DFT results

When Ta3VMoSe10 in R3m, No. 160 is calculated with r2SCAN+rVV10, the energy of formation is -0.9 eV/atom. When Tl4PbU3O12 in Im-3m, No. 229 is calculated with r2SCAN, the electron density of states mass is 7.9 m_e, the effective density of conduction states at 300 K is 5.6e+20 per cm³, the distance to the next conduction band is 0.00 eV, the hole mass is 4.3 m_e, the hole density of states mass is 11 m_e and the effective density of valence states at 300 K is 8.7e+20 per cm³.